Relaxed structures from a DFT study of these cases:
- the reaction Zr(SCH3)2* + F* + CH3SH(g) → Zr(SCH3)3* + HF(g) at a top Zr atom (originally bonded to 6 F; already out on the surface, 6.4 Å from its lattice site) on fluorinated monoclinic ZrO2(-111), with 18.0 F per nm²
- the reaction Zr(SCH3)3* + F* → Zr vacancy + ZrF(SCH3)3(g) at a top Zr atom (originally bonded to 6 F; already out on the surface, 6.4 Å from its lattice site) on fluorinated monoclinic ZrO2(-111), with 18.0 F per nm²
- the reaction Zr* + 4 F* → Zr vacancy + ZrF4(g) at a top Zr atom (originally bonded to 6 F; already out on the surface, 6.4 Å from its lattice site) on fluorinated monoclinic ZrO2(-111), with 18.0 F per nm²
- the reaction Zr* + 4 F* + 3 CH3SH(g) → Zr vacancy + ZrF(SCH3)3(g) + 3 HF(g) at a top Zr atom (originally bonded to 6 F; already out on the surface, 6.4 Å from its lattice site) on fluorinated monoclinic ZrO2(-111), with 18.0 F per nm²
- a top Zr atom (originally bonded to 6 F; already out on the surface, 6.4 Å from its lattice site) carrying 2 SCH3 (the surface has 2 F fewer) on fluorinated monoclinic ZrO2(-111), with 18.0 F per nm²
- a top Zr atom (originally bonded to 6 F; already out on the surface, 6.4 Å from its lattice site) carrying 3 SCH3 (the surface has 3 F fewer) on fluorinated monoclinic ZrO2(-111), with 18.0 F per nm²

They can include metastable forms and reference structures, such as a clean host or a free molecule. Learned potentials proposed many of the starting structures, and made any amorphous part.

A slab (C3F45H9O48S3Zr36), relaxed in r2SCAN+rVV10 with the first 48 atoms held:
144
Lattice="11.9703 0 0 -4.9808 11.1149 0 0 0 30" pbc="T T F"
F 9.416 1.998 6.005
F 3.769 5.708 6.004
F -1.879 9.416 6
F 6.556 1.361 6.582
F 0.907 5.067 6.582
F 7.224 8.771 6.582
F 2.499 2.951 6.812
F 8.819 6.657 6.812
F 3.168 10.36 6.813
F -0.054 2.424 6.918
F 6.268 6.127 6.92
F 0.618 9.832 6.919
F 1.662 0.015 7.116
F 7.983 3.722 7.116
F 2.332 7.427 7.116
F 10.669 0.321 7.457
F 5.018 4.027 7.457
F -0.633 7.733 7.457
Zr 9.733 2.516 7.792
Zr 4.082 6.221 7.793
Zr -1.568 9.925 7.79
O 4.276 0.652 7.855
O -1.375 4.358 7.854
O 4.945 8.062 7.856
Zr 6.382 0.217 8.083
Zr 0.73 3.923 8.081
Zr 7.05 7.628 8.082
Zr 3.832 2.529 8.253
Zr -1.818 6.235 8.253
Zr 4.502 9.94 8.254
F 8.421 0.907 8.529
F 2.77 4.612 8.528
F -2.88 8.319 8.529
Zr 0.496 0.382 8.725
Zr 6.815 4.087 8.724
Zr 1.165 7.793 8.724
F 1.828 2.098 8.913
F 8.149 5.802 8.914
F 2.499 9.507 8.915
O 5.924 2.207 8.965
O 0.273 5.912 8.964
O 6.593 9.617 8.966
O -0.662 2.122 9.224
O 5.658 5.827 9.225
O 0.008 9.533 9.225
O 8.57 3.279 9.473
O 2.92 6.984 9.473
O -2.73 10.69 9.473
O 3.829 2.971 10.21
O -1.799 6.619 10.202
O 4.527 10.388 10.191
O 6.616 0.248 10.507
O 0.992 3.915 10.542
O 7.349 7.668 10.504
O 0.237 0.276 10.813
O 6.537 4.01 10.842
O 0.895 7.704 10.843
Zr -0.063 5.701 11.132
Zr 6.231 9.426 11.131
Zr 5.488 2.047 11.156
O 4.928 7.878 11.243
O 4.215 0.463 11.342
Zr -0.321 2.292 11.339
Zr 6.048 6.08 11.33
Zr 0.38 9.781 11.369
O 9.656 1.744 11.526
Zr 8.593 3.583 11.533
O -1.353 4.111 11.496
Zr 2.968 7.25 11.525
O 4.099 5.444 11.571
O -1.58 9.159 11.595
Zr -2.706 10.951 11.553
Zr 8.391 0.164 11.696
Zr -2.871 7.567 11.742
Zr 2.792 3.875 11.813
O 8.12 5.649 12.014
O 2.452 9.348 12.02
O 1.763 1.935 12.092
O 7.25 1.971 12.339
O 1.716 5.674 12.353
O -3.989 9.387 12.402
O -1.14 6.636 12.632
O 5.163 10.334 12.672
O 4.443 2.915 12.756
O -0.37 1.474 13.368
O 6.14 6.465 13.383
O 0.514 10.201 13.434
O 8.612 3.756 13.601
O 3.39 7.568 13.564
O 2.547 0.003 13.757
O 8.116 0.113 13.878
O -3.17 7.359 13.89
F 0.885 7.596 13.943
O 2.28 3.651 13.97
Zr 2.283 9.27 14.143
Zr 1.416 1.731 14.182
F 0.038 5.045 14.245
Zr 7.809 5.522 14.199
F 6.288 3.88 14.279
Zr 10.312 0.06 14.479
Zr 7.646 2.129 14.47
Zr -1.101 6.88 14.598
F 6.411 8.841 14.582
F 5.576 1.468 14.678
Zr 4.29 3.431 14.82
O 4.038 5.402 14.784
Zr 1.951 5.76 14.767
Zr -3.421 9.279 14.75
O 9.608 1.846 14.945
O -1.354 8.84 14.899
Zr 4.95 7.239 15.005
F -4.613 11.029 15.15
F 4.152 9.398 15.191
Zr -0.627 10.781 15.209
F 3.171 1.759 15.495
F -2.418 5.61 15.505
F 6.653 6.044 15.772
F 2.705 7.427 15.819
F 1.174 9.701 15.795
F 8.085 3.602 16.058
F 0.303 6.573 16.064
F -2.473 10.533 16.207
F 7.661 1.281 16.43
S 0.033 2.639 16.41
F 2.181 4.669 16.355
F 8.231 8.286 16.354
F 5.078 3.366 16.564
F 4.811 0.277 16.947
F 5.085 7.568 16.883
Zr 9.523 2.284 17.005
S 5.293 11.045 17.371
H 2.929 10.47 17.591
H 1.964 2.886 17.811
H 1.275 1.235 17.928
C 1.052 2.3 17.884
H 4.026 9.09 17.907
C 3.854 10.151 18.063
H 7.239 4.606 18.236
H 8.644 5.7 18.247
H 0.491 2.604 18.765
C 8.115 4.924 18.796
S 9.234 3.5 19.079
H 3.824 10.376 19.127
H 7.822 5.302 19.771

A slab (C3F45H9O48S3Zr36), relaxed in r2SCAN+rVV10 with the first 48 atoms held:
144
Lattice="11.9703 0 0 -4.9808 11.1149 0 0 0 30" pbc="T T F"
F 9.416 1.998 6.005
F 3.769 5.708 6.004
F -1.879 9.416 6
F 6.556 1.361 6.582
F 0.907 5.067 6.582
F 7.224 8.771 6.582
F 2.499 2.951 6.812
F 8.819 6.657 6.812
F 3.168 10.36 6.813
F -0.054 2.424 6.918
F 6.268 6.127 6.92
F 0.618 9.832 6.919
F 1.662 0.015 7.116
F 7.983 3.722 7.116
F 2.332 7.427 7.116
F 10.669 0.321 7.457
F 5.018 4.027 7.457
F -0.633 7.733 7.457
Zr 9.733 2.516 7.792
Zr 4.082 6.221 7.793
Zr -1.568 9.925 7.79
O 4.276 0.652 7.855
O -1.375 4.358 7.854
O 4.945 8.062 7.856
Zr 6.382 0.217 8.083
Zr 0.73 3.923 8.081
Zr 7.05 7.628 8.082
Zr 3.832 2.529 8.253
Zr -1.818 6.235 8.253
Zr 4.502 9.94 8.254
F 8.421 0.907 8.529
F 2.77 4.612 8.528
F -2.88 8.319 8.529
Zr 0.496 0.382 8.725
Zr 6.815 4.087 8.724
Zr 1.165 7.793 8.724
F 1.828 2.098 8.913
F 8.149 5.802 8.914
F 2.499 9.507 8.915
O 5.924 2.207 8.965
O 0.273 5.912 8.964
O 6.593 9.617 8.966
O -0.662 2.122 9.224
O 5.658 5.827 9.225
O 0.008 9.533 9.225
O 8.57 3.279 9.473
O 2.92 6.984 9.473
O -2.73 10.69 9.473
O 3.827 2.967 10.215
O -1.795 6.617 10.2
O 4.53 10.394 10.196
O 6.624 0.248 10.511
O 7.347 7.668 10.502
O 0.992 3.912 10.551
O 0.234 0.282 10.821
O 6.539 4.011 10.835
O 0.896 7.703 10.844
Zr 5.487 2.045 11.15
Zr -0.057 5.699 11.136
O 4.921 7.883 11.228
Zr 6.225 9.434 11.15
O 4.219 0.462 11.334
Zr 6.038 6.085 11.306
Zr -0.313 2.293 11.358
Zr 0.387 9.784 11.366
O 9.657 1.747 11.532
Zr 8.601 3.579 11.517
O -1.359 4.113 11.494
Zr 2.965 7.242 11.527
O 4.092 5.438 11.555
O -1.571 9.158 11.587
Zr -2.705 10.955 11.559
Zr 8.411 0.154 11.701
Zr -2.857 7.579 11.72
Zr 2.796 3.868 11.829
O 8.118 5.639 11.998
O 2.455 9.347 12.021
O 1.754 1.933 12.097
O 7.263 1.985 12.32
O 1.714 5.664 12.356
O -3.983 9.385 12.387
O -1.14 6.624 12.638
O 5.177 10.349 12.699
O 4.481 2.915 12.767
O -0.419 1.568 13.423
O 6.099 6.45 13.35
O 0.52 10.211 13.432
O 3.399 7.565 13.554
O 8.616 3.751 13.651
O -2.415 11.096 13.739
O 8.11 0.131 13.891
O -3.169 7.366 13.851
F 0.881 7.592 13.936
O 2.306 3.65 13.99
Zr 7.78 5.571 14.124
Zr 2.284 9.25 14.138
Zr 1.415 1.722 14.208
F 0.034 5.033 14.269
Zr 7.664 2.138 14.412
F 6.317 3.898 14.39
Zr 10.307 0.101 14.549
Zr -1.118 6.849 14.613
F 6.438 8.76 14.594
Zr -3.41 9.255 14.741
F 5.664 1.473 14.771
Zr 4.299 3.44 14.842
O 4.032 5.409 14.804
Zr 1.942 5.755 14.797
O -1.337 8.82 14.893
Zr 4.942 7.245 15.015
F -4.602 10.968 15.029
O 9.485 1.78 15.192
F 4.167 9.402 15.165
Zr -0.632 10.767 15.194
F 3.234 1.71 15.433
F 9.47 5.565 15.44
F 6.678 6.076 15.744
F 2.69 7.473 15.797
F 1.211 9.745 15.791
F 0.295 6.602 16.063
F -2.49 10.524 16.188
F -3.665 8.23 16.338
S 0.227 2.496 16.397
F 7.695 2.877 16.394
F 2.16 4.729 16.403
F 4.917 3.379 16.641
F 4.794 0.25 16.945
F 5.046 7.524 16.898
Zr 9.598 2.325 17.272
S 5.464 10.982 17.289
H 3.036 10.616 17.463
H 2.248 2.64 17.697
H 3.993 9.136 17.745
H 1.512 1.014 17.83
C 1.319 2.084 17.801
C 3.934 10.204 17.927
S -1.554 4.422 18.171
H 8.61 5.957 18.543
H 0.811 2.406 18.707
H 7.995 4.303 18.653
F 8.587 1.802 18.798
C 8.827 4.957 18.916
H 3.895 10.413 18.992
H 8.928 4.973 19.999

A slab (C3F45H9O48S3Zr36), relaxed in r2SCAN+rVV10 with the first 48 atoms held:
144
Lattice="11.9703 0 0 -4.9808 11.1149 0 0 0 30" pbc="T T F"
F 9.416 1.998 6.005
F 3.769 5.708 6.004
F -1.879 9.416 6
F 6.556 1.361 6.582
F 0.907 5.067 6.582
F 7.224 8.771 6.582
F 2.499 2.951 6.812
F 8.819 6.657 6.812
F 3.168 10.36 6.813
F -0.054 2.424 6.918
F 6.268 6.127 6.92
F 0.618 9.832 6.919
F 1.662 0.015 7.116
F 7.983 3.722 7.116
F 2.332 7.427 7.116
F 10.669 0.321 7.457
F 5.018 4.027 7.457
F -0.633 7.733 7.457
Zr 9.733 2.516 7.792
Zr 4.082 6.221 7.793
Zr -1.568 9.925 7.79
O 4.276 0.652 7.855
O -1.375 4.358 7.854
O 4.945 8.062 7.856
Zr 6.382 0.217 8.083
Zr 0.73 3.923 8.081
Zr 7.05 7.628 8.082
Zr 3.832 2.529 8.253
Zr -1.818 6.235 8.253
Zr 4.502 9.94 8.254
F 8.421 0.907 8.529
F 2.77 4.612 8.528
F -2.88 8.319 8.529
Zr 0.496 0.382 8.725
Zr 6.815 4.087 8.724
Zr 1.165 7.793 8.724
F 1.828 2.098 8.913
F 8.149 5.802 8.914
F 2.499 9.507 8.915
O 5.924 2.207 8.965
O 0.273 5.912 8.964
O 6.593 9.617 8.966
O -0.662 2.122 9.224
O 5.658 5.827 9.225
O 0.008 9.533 9.225
O 8.57 3.279 9.473
O 2.92 6.984 9.473
O -2.73 10.69 9.473
O 3.834 2.961 10.205
O -1.803 6.621 10.199
O 4.519 10.376 10.199
O 6.63 0.229 10.522
O 0.99 3.927 10.54
O 7.333 7.667 10.508
O 0.244 0.286 10.821
O 6.533 4.005 10.843
O 0.903 7.711 10.839
Zr -0.092 5.7 11.121
Zr 5.514 2.031 11.153
Zr 6.227 9.449 11.156
O 4.227 0.462 11.346
Zr 6.048 6.076 11.34
O 4.933 7.88 11.293
Zr -0.32 2.298 11.351
Zr 0.39 9.775 11.381
O 9.658 1.748 11.523
Zr 8.581 3.578 11.545
O -1.367 4.119 11.479
Zr 2.984 7.266 11.491
O 4.085 5.438 11.552
O -1.573 9.161 11.588
Zr -2.697 10.951 11.561
Zr 8.417 0.161 11.731
Zr -2.884 7.578 11.74
Zr 2.802 3.854 11.776
O 8.099 5.659 12.021
O 1.769 1.953 12.097
O 2.491 9.322 12.065
O 7.255 1.961 12.344
O 1.72 5.689 12.336
O -3.982 9.38 12.395
O -1.152 6.657 12.618
O 4.444 2.926 12.735
O 5.196 10.366 12.692
O -0.387 1.558 13.385
O 6.048 6.349 13.416
O 0.538 10.195 13.436
O 8.595 3.767 13.604
O 3.33 7.395 13.582
O -2.415 11.099 13.744
O 8.13 0.116 13.914
O -3.173 7.341 13.877
F 0.85 7.638 13.866
O 2.315 3.717 14.002
F 0.043 5.027 14.091
Zr 1.41 1.721 14.198
Zr 7.792 5.512 14.212
Zr 2.293 9.261 14.178
F 6.273 3.876 14.302
Zr 10.284 0.168 14.544
Zr 7.639 2.133 14.53
Zr 1.987 5.856 14.49
F 5.545 1.454 14.618
Zr -1.094 6.84 14.584
F 6.474 8.674 14.619
Zr 4.305 3.403 14.796
Zr -3.42 9.236 14.774
O -1.335 8.797 14.916
O 9.588 1.916 15.043
F -4.614 10.98 15.028
O 3.889 5.37 15.115
Zr 4.941 7.206 15.074
F 4.223 9.342 15.1
Zr -0.636 10.77 15.191
F 3.204 1.742 15.442
F -2.419 5.594 15.457
F 6.638 6.054 15.8
F 2.63 7.546 15.756
F 1.172 9.724 15.797
F 0.477 6.388 15.929
F 8.018 3.654 16.086
F -2.495 10.526 16.187
F 7.537 1.291 16.364
S 0.3 2.654 16.375
F -3.66 8.231 16.382
F 5.016 3.282 16.565
F 4.769 0.275 16.929
F 5.01 7.517 16.945
Zr 9.482 2.451 17.167
S 5.42 11.108 17.233
H 3.065 10.52 17.521
H 2.316 2.341 17.693
C 1.277 2.035 17.792
H 1.213 0.951 17.85
H 4.182 9.177 17.932
C 4.001 10.243 17.999
S -1.512 4.444 18.194
H 0.847 2.487 18.684
H 8.79 6.099 18.699
F 8.555 1.989 18.76
H 8.068 4.484 18.786
C 8.953 5.073 19.028
H 3.974 10.566 19.037
H 9.106 5.046 20.104

A slab (C3F45H9O48S3Zr36), relaxed in r2SCAN+rVV10 with the first 48 atoms held:
144
Lattice="11.9703 0 0 -4.9808 11.1149 0 0 0 30" pbc="T T F"
F 9.416 1.998 6.005
F 3.769 5.708 6.004
F -1.879 9.416 6
F 6.556 1.361 6.582
F 0.907 5.067 6.582
F 7.224 8.771 6.582
F 2.499 2.951 6.812
F 8.819 6.657 6.812
F 3.168 10.36 6.813
F -0.054 2.424 6.918
F 6.268 6.127 6.92
F 0.618 9.832 6.919
F 1.662 0.015 7.116
F 7.983 3.722 7.116
F 2.332 7.427 7.116
F 10.669 0.321 7.457
F 5.018 4.027 7.457
F -0.633 7.733 7.457
Zr 9.733 2.516 7.792
Zr 4.082 6.221 7.793
Zr -1.568 9.925 7.79
O 4.276 0.652 7.855
O -1.375 4.358 7.854
O 4.945 8.062 7.856
Zr 6.382 0.217 8.083
Zr 0.73 3.923 8.081
Zr 7.05 7.628 8.082
Zr 3.832 2.529 8.253
Zr -1.818 6.235 8.253
Zr 4.502 9.94 8.254
F 8.421 0.907 8.529
F 2.77 4.612 8.528
F -2.88 8.319 8.529
Zr 0.496 0.382 8.725
Zr 6.815 4.087 8.724
Zr 1.165 7.793 8.724
F 1.828 2.098 8.913
F 8.149 5.802 8.914
F 2.499 9.507 8.915
O 5.924 2.207 8.965
O 0.273 5.912 8.964
O 6.593 9.617 8.966
O -0.662 2.122 9.224
O 5.658 5.827 9.225
O 0.008 9.533 9.225
O 8.57 3.279 9.473
O 2.92 6.984 9.473
O -2.73 10.69 9.473
O 3.852 2.972 10.19
O -1.818 6.655 10.213
O 4.533 10.381 10.2
O 6.677 0.237 10.534
O 0.998 3.95 10.521
O 7.351 7.628 10.602
O 0.227 0.3 10.829
O 6.552 4.006 10.829
O 0.898 7.712 10.833
Zr 5.558 2.015 11.13
Zr -0.135 5.75 11.149
O 4.24 0.463 11.242
Zr 6.241 9.436 11.169
Zr -0.269 2.36 11.281
O -1.405 4.146 11.327
O 4.92 7.866 11.273
Zr 0.383 9.783 11.338
Zr 6.052 6.065 11.399
Zr 8.607 3.553 11.498
Zr 2.983 7.271 11.494
O 9.751 1.749 11.616
O 4.075 5.442 11.627
O -1.569 9.153 11.596
Zr -2.689 10.982 11.557
Zr 8.474 0.151 11.769
Zr 2.787 3.831 11.755
Zr -2.844 7.568 11.844
O 1.722 1.928 12.079
O 8.102 5.554 12.147
O 2.458 9.306 12.055
O 7.347 1.989 12.345
O 1.671 5.693 12.345
O -3.959 9.418 12.397
O 4.471 2.875 12.651
O -1.151 6.567 12.718
O 5.188 10.297 12.699
F -0.24 2.711 13.383
O 6.065 6.466 13.447
O 0.485 10.228 13.38
O 2.706 0.124 13.665
F 8.888 3.684 13.686
O 3.281 7.443 13.657
O 8.118 0.014 13.897
O 2.447 3.759 13.915
O -3.246 7.435 13.946
F 0.78 7.622 14.05
Zr 2.152 9.278 14.147
Zr 1.425 1.785 14.306
O 6.484 3.865 14.257
Zr 7.726 5.497 14.276
O 0.203 0.151 14.423
Zr 2.118 5.787 14.427
Zr 7.562 2.026 14.594
Zr 4.556 3.37 14.64
O 5.638 1.459 14.712
F 6.256 8.856 14.675
Zr -3.522 9.494 14.671
Zr -1.215 7.055 14.792
O -1.47 9.041 14.783
Zr 5.233 10.859 14.751
F 9.712 1.697 14.884
F 0.204 5.324 14.872
O 4.057 5.333 15.085
Zr -0.667 10.946 15.081
Zr 4.901 7.182 15.178
F 3.268 1.864 15.407
F -2.461 5.538 15.402
F 3.921 9.212 15.354
F 1.007 9.745 15.777
F 0.768 2.569 15.922
F 6.706 6.283 15.856
F 2.401 7.111 15.936
F -2.601 10.844 16.067
F 7.574 0.766 16.293
F -3.792 8.573 16.324
F -0.518 7.175 16.568
F 5.572 10.745 16.631
F 5.046 3.219 16.651
S 7.936 3.533 16.786
H 10.339 3.514 16.761
F 4.865 7.471 17.049
F 4.796 0.447 17.072
C 9.587 3.096 17.427
H 9.698 2.016 17.495
Zr 6.254 1.769 17.824
H 2.071 9.704 17.988
H 3.807 10.092 18.141
H 9.667 3.538 18.417
H 5.906 5.177 18.422
H 4.185 4.749 18.577
C 2.86 10.012 18.671
C 5.142 4.789 19.092
S 7.467 0.502 19.478
H 2.947 9.273 19.465
S 5.595 3.127 19.71
H 5.061 5.44 19.96

A slab (C3F45H9O48S3Zr36), relaxed in r2SCAN+rVV10 with the first 48 atoms held:
144
Lattice="11.9703 0 0 -4.9808 11.1149 0 0 0 30" pbc="T T F"
F 9.416 1.998 6.005
F 3.769 5.708 6.004
F -1.879 9.416 6
F 6.556 1.361 6.582
F 0.907 5.067 6.582
F 7.224 8.771 6.582
F 2.499 2.951 6.812
F 8.819 6.657 6.812
F 3.168 10.36 6.813
F -0.054 2.424 6.918
F 6.268 6.127 6.92
F 0.618 9.832 6.919
F 1.662 0.015 7.116
F 7.983 3.722 7.116
F 2.332 7.427 7.116
F 10.669 0.321 7.457
F 5.018 4.027 7.457
F -0.633 7.733 7.457
Zr 9.733 2.516 7.792
Zr 4.082 6.221 7.793
Zr -1.568 9.925 7.79
O 4.276 0.652 7.855
O -1.375 4.358 7.854
O 4.945 8.062 7.856
Zr 6.382 0.217 8.083
Zr 0.73 3.923 8.081
Zr 7.05 7.628 8.082
Zr 3.832 2.529 8.253
Zr -1.818 6.235 8.253
Zr 4.502 9.94 8.254
F 8.421 0.907 8.529
F 2.77 4.612 8.528
F -2.88 8.319 8.529
Zr 0.496 0.382 8.725
Zr 6.815 4.087 8.724
Zr 1.165 7.793 8.724
F 1.828 2.098 8.913
F 8.149 5.802 8.914
F 2.499 9.507 8.915
O 5.924 2.207 8.965
O 0.273 5.912 8.964
O 6.593 9.617 8.966
O -0.662 2.122 9.224
O 5.658 5.827 9.225
O 0.008 9.533 9.225
O 8.57 3.279 9.473
O 2.92 6.984 9.473
O -2.73 10.69 9.473
O 3.856 2.982 10.198
O -1.813 6.657 10.211
O 4.533 10.388 10.198
O 6.678 0.246 10.537
O 1.008 3.95 10.533
O 7.349 7.626 10.59
O 0.225 0.303 10.831
O 6.552 4.008 10.83
O 0.901 7.714 10.832
Zr 5.549 2.019 11.143
O 4.233 0.46 11.216
Zr -0.126 5.75 11.151
Zr 6.237 9.435 11.168
Zr -0.264 2.366 11.281
O -1.404 4.15 11.313
O 4.917 7.865 11.266
Zr 0.379 9.791 11.33
Zr 6.059 6.066 11.394
Zr 8.608 3.56 11.493
Zr 2.984 7.267 11.494
O 9.752 1.756 11.624
O 4.085 5.438 11.644
O -1.562 9.15 11.603
Zr -2.693 10.979 11.553
Zr 8.475 0.162 11.764
Zr 2.802 3.823 11.78
Zr -2.842 7.563 11.837
O 2.452 9.313 12.047
O 1.726 1.927 12.084
O 8.111 5.557 12.141
O 7.341 2.001 12.357
O 1.68 5.695 12.351
O -3.965 9.405 12.382
O 4.464 2.821 12.692
O -1.142 6.566 12.717
O 5.172 10.292 12.697
F -0.225 2.74 13.378
O 6.099 6.499 13.435
O 0.497 10.298 13.372
O 2.69 0.081 13.638
F 8.902 3.7 13.672
O 3.284 7.46 13.657
O 8.122 0.041 13.9
O 2.463 3.772 13.943
O -3.225 7.438 13.942
F 0.789 7.65 14.042
Zr 2.166 9.299 14.128
Zr 1.426 1.776 14.297
O 6.474 3.888 14.251
Zr 7.747 5.503 14.281
O 0.194 0.161 14.38
Zr 2.133 5.794 14.435
Zr 7.592 2.05 14.589
Zr 4.565 3.405 14.707
F 6.274 8.881 14.651
Zr -3.526 9.498 14.653
Zr -1.197 7.059 14.791
O -1.457 9.046 14.806
Zr 5.235 10.884 14.754
O 5.703 1.515 14.944
F 9.738 1.725 14.89
F 0.214 5.337 14.864
O 4.102 5.374 15.054
Zr 4.933 7.221 15.133
Zr -0.674 10.932 15.062
F 3.301 1.795 15.3
F 3.925 9.23 15.328
F -2.439 5.547 15.408
F 1.04 9.761 15.749
F 6.721 6.306 15.846
F 0.784 2.549 15.92
F 2.391 7.085 15.96
F -2.652 10.866 16.032
F -3.782 8.57 16.308
F 7.734 0.722 16.354
F -0.494 7.184 16.568
F 5.601 10.733 16.617
S 7.892 3.545 16.685
H 10.29 3.529 16.86
F 4.907 7.57 16.995
F 4.731 0.302 17.063
S 4.4 3.27 17.352
C 9.484 3.127 17.471
H 9.601 2.048 17.566
Zr 6.346 1.499 17.77
H 2.855 9.296 17.769
H 5.835 5.155 17.923
H 4.1 5.53 18.078
H 1.132 8.972 18.119
C 4.869 4.781 18.246
H 9.484 3.59 18.455
C 2.088 9.275 18.541
F 6.615 2.615 19.286
H 4.914 4.521 19.301
H 2.383 8.555 19.302
S 1.967 10.891 19.373

A slab (C3F45H9O48S3Zr36), relaxed in r2SCAN+rVV10 with the first 48 atoms held:
144
Lattice="11.9703 0 0 -4.9808 11.1149 0 0 0 30" pbc="T T F"
F 9.416 1.998 6.005
F 3.769 5.708 6.004
F -1.879 9.416 6
F 6.556 1.361 6.582
F 0.907 5.067 6.582
F 7.224 8.771 6.582
F 2.499 2.951 6.812
F 8.819 6.657 6.812
F 3.168 10.36 6.813
F -0.054 2.424 6.918
F 6.268 6.127 6.92
F 0.618 9.832 6.919
F 1.662 0.015 7.116
F 7.983 3.722 7.116
F 2.332 7.427 7.116
F 10.669 0.321 7.457
F 5.018 4.027 7.457
F -0.633 7.733 7.457
Zr 9.733 2.516 7.792
Zr 4.082 6.221 7.793
Zr -1.568 9.925 7.79
O 4.276 0.652 7.855
O -1.375 4.358 7.854
O 4.945 8.062 7.856
Zr 6.382 0.217 8.083
Zr 0.73 3.923 8.081
Zr 7.05 7.628 8.082
Zr 3.832 2.529 8.253
Zr -1.818 6.235 8.253
Zr 4.502 9.94 8.254
F 8.421 0.907 8.529
F 2.77 4.612 8.528
F -2.88 8.319 8.529
Zr 0.496 0.382 8.725
Zr 6.815 4.087 8.724
Zr 1.165 7.793 8.724
F 1.828 2.098 8.913
F 8.149 5.802 8.914
F 2.499 9.507 8.915
O 5.924 2.207 8.965
O 0.273 5.912 8.964
O 6.593 9.617 8.966
O -0.662 2.122 9.224
O 5.658 5.827 9.225
O 0.008 9.533 9.225
O 8.57 3.279 9.473
O 2.92 6.984 9.473
O -2.73 10.69 9.473
O 3.855 2.981 10.198
O -1.813 6.657 10.211
O 4.533 10.388 10.198
O 6.678 0.246 10.537
O 1.008 3.95 10.532
O 7.349 7.626 10.591
O 0.225 0.302 10.831
O 6.552 4.008 10.83
O 0.9 7.713 10.832
Zr 5.549 2.02 11.144
O 4.234 0.46 11.218
Zr -0.126 5.75 11.151
Zr 6.237 9.435 11.168
Zr -0.264 2.366 11.281
O -1.404 4.149 11.314
O 4.917 7.865 11.266
Zr 0.38 9.79 11.33
Zr 6.058 6.067 11.393
Zr 8.608 3.559 11.494
Zr 2.984 7.267 11.494
O 9.752 1.755 11.623
O 4.085 5.439 11.643
O -1.563 9.15 11.602
Zr -2.693 10.979 11.554
Zr 8.475 0.162 11.764
Zr 2.802 3.823 11.779
Zr -2.842 7.564 11.837
O 2.453 9.313 12.047
O 1.726 1.927 12.084
O 8.11 5.556 12.141
O 7.341 2.001 12.357
O 1.68 5.695 12.351
O -3.965 9.405 12.383
O 4.464 2.826 12.69
O -1.142 6.566 12.717
O 5.173 10.292 12.697
F -0.227 2.736 13.378
O 6.096 6.497 13.434
O 0.497 10.293 13.373
O 2.69 0.081 13.64
F 8.9 3.698 13.674
O 3.283 7.459 13.657
O 8.121 0.04 13.9
O 2.461 3.771 13.943
O -3.227 7.437 13.941
F 0.79 7.646 14.045
Zr 2.165 9.298 14.127
Zr 1.426 1.776 14.297
O 6.474 3.887 14.258
Zr 7.745 5.503 14.278
O 0.195 0.159 14.385
Zr 2.132 5.793 14.435
Zr 7.588 2.048 14.593
Zr 4.564 3.402 14.706
F 6.273 8.879 14.652
Zr -3.524 9.496 14.654
Zr -1.199 7.057 14.791
O -1.458 9.043 14.803
Zr 5.236 10.882 14.753
O 5.697 1.51 14.928
F 9.735 1.722 14.892
F 0.213 5.334 14.865
O 4.101 5.372 15.053
Zr 4.931 7.219 15.134
Zr -0.672 10.931 15.066
F 3.299 1.794 15.305
F 3.925 9.229 15.327
F -2.443 5.546 15.409
F 6.72 6.302 15.845
F 1.038 9.756 15.75
F 0.783 2.548 15.92
F 2.397 7.083 15.96
F -2.644 10.859 16.037
F -3.782 8.569 16.308
F 7.722 0.718 16.356
F -0.494 7.182 16.567
F 5.597 10.733 16.618
S 7.897 3.534 16.698
H 10.296 3.52 16.857
F 4.91 7.57 16.996
F 4.744 0.307 17.064
S 4.406 3.27 17.351
C 9.495 3.111 17.47
H 9.614 2.032 17.554
H 2.905 9.347 17.748
Zr 6.353 1.503 17.788
H 5.828 5.166 17.922
H 4.09 5.529 18.076
H 1.2 8.964 18.123
C 4.864 4.785 18.245
H 9.501 3.566 18.458
C 2.153 9.292 18.532
F 6.598 2.618 19.309
H 4.911 4.524 19.299
H 2.487 8.575 19.28
S 1.994 10.896 19.383
